ZrNi₆Si₆ [P6/mmm] | MACE-MPA-0 (machine-learned potential) | E_f: -0.58 eV/atom
Ca₈BiSbTe₄Br₂ [C222] | PBEsol | E_f: -1.52 eV/atom
Na₂CdTiO₄ [I-4] | r²SCAN | E_f: -2.26 eV/atom
Ni3Sn-type La₃Al [P6₃/mmc] | r²SCAN | E_f: -0.27 eV/atom